DFT results

r2SCAN gives ScAl2Si (space group I4/mmm) an intraband plasma frequency of 5.67 eV, an rms Fermi velocity ⟨v_F²⟩^(1/2) of 8.77 ×10⁵ m/s, a ρ0λ product of 14.0 ×10⁻¹⁶ Ω m², a smallest intraband plasma frequency of 5.53 eV, a max. plasma freq. of 5.74 eV and a resistivity × MFP along the best axis of 13.6 ×10⁻¹⁶ Ω m².
r2SCAN shifted to the HSE06 gap predicts that olivine-type Mg2SiSe4 has a static refractive index n(0) of 2.37, a clamped-ion dielectric permittivity ε(∞) of 5.60, a refractive index at 589 nm of 2.48, a Δn (long-wavelength limit) of 0.091, a birefringence value (Δn) at λ = 589 nm of 0.105 and an Abbe no. of 16.
r2SCAN gives Sr2B2O5 (space group P2_1/c, #14) an elastic tensor component C46 of -8.5 GPa.
HSE06 gives Y4SnSeS2 (space group P2/m) a calculated fundamental gap including spin–orbit effects of 0.00 eV.
r2SCAN predicts that SrPd6As2 (space group P4/mmm) has a 4d orbital population per Pd atom (occupied states) of 9.3, a palladium 4d band centre (filled states only, Fermi level at zero) of -2.68 eV, a 4s orbital population per As atom (occupied states) of 1.6, an arsenic 4s band centre (filled states only, Fermi level at zero) of -11.73 eV, a 4p orbital population per As atom (occupied states) of 3.7 and an arsenic 4p band centre (filled states only, Fermi level at zero) of -4.11 eV.
r2SCAN predicts that CoCa2C4 (space group Ibam, #72) has a product of resistivity and electron mean free path along the least favourable axis of 543 ×10⁻¹⁶ Ω m².
r2SCAN+U predicts that YTi(PO4)2 (space group C2) has a mean Bader basin volume V_Bader of Y of 12.7 Å3, a mean Bader basin volume V_Bader of Ti of 8.5 Å3, a mean Bader basin volume V_Bader of P of 2.8 Å3 and a mean Bader basin volume V_Bader of O of 14.7 Å3.
r2SCAN+U gives NiPO4 (space group Pna2_1, #33) a 3d orbital population per Ni atom (occupied states) of 7.8, a DOS-weighted average of E − E_VBM over occupied Ni 3d states of -4.45 eV, a 3p orbital population per P atom (occupied states) of 1.0, a DOS-weighted average of E − E_VBM over occupied P 3p states of -4.98 eV, a 2p orbital population per O atom (occupied states) of 5.0 and a DOS-weighted average of E − E_VBM over occupied O 2p states of -2.83 eV.
r2SCAN predicts that Ta2RhB2 (space group P4/mbm) has an intraband plasma frequency of 3.38 eV, an rms Fermi velocity ⟨v_F²⟩^(1/2) of 3.32 ×10⁵ m/s, a ρ0λ product of 15.3 ×10⁻¹⁶ Ω m², a smallest intraband plasma frequency of 3.12 eV, a max. plasma freq. of 3.86 eV and a resistivity × MFP along the best axis of 11.3 ×10⁻¹⁶ Ω m².
r2SCAN predicts that Ga4InNi (space group P2_1/m, #11) has a density of electronic states at εF of 0.31 per eV per atom.
r2SCAN predicts that Pt9PdRh2 (space group P4/mmm, #123) has a formation energy of -0.02 eV atom⁻¹.
r2SCAN+U predicts that PdFeCa2O6 (space group P2_1/c, #14) has a Ca 3d partial density of states at the Fermi level per eV per Ca atom of 0.049, a Fe 3d partial density of states at the Fermi level per eV per Fe atom of 0.50, a Pd 4d partial density of states at the Fermi level per eV per Pd atom of 0.85 and an O 2p partial density of states at the Fermi level per eV per O atom of 0.60.